Sn4Se5Te3 [P3m1] was studied in r2SCAN+rVV10 (remark: doubtful), where its near-Fermi-level density of states (DOS, window half-width ≈ 0.4 eV) equals 0.453 states/eV per atom.

In3AlN4 [R-3m] was studied in SCAN+rVV10, where its calculated band gap E$_g$ equals 1.14 eV.